Calculated properties

formula & space group & system & method & electron work function [eV] \\
\hline
CaPdSn & Pnma & (210) surface & DFT (r2SCAN) & 3.52 \\